First-principles data

1. cubic IrSr2 (110) (space group Fm-3m), 7.6 Å thick film: DFT (PBEsol) work function Φ 2.86 eV
2. trigonal BiSn3Cu2Au2 (11-20) (space group P3m1), 6.4 Å thick film: hybrid DFT (HSE06) work function Φ 4.30 eV